Computed values

With rev-vdW-DF2, we obtain for the band of the rock of CH3 bonded to C (the highest in wavenumber of 5 such; one mode per cell) at the reacting site after the step O-HfCl3* + tBuOH → O-HfCl2(OtBu)* + HCl (earlier: HfCl4 binds at O-H and loses Cl as HCl) on OH-terminated α-cristobalite SiO2(101) with 4.9 single Si-OH groups per nm² (1.6 nm² cell) (remark: such values missed their lab check in r2SCAN+rVV10; the product may have lower forms) a harm. freq. of 1152 1/cm.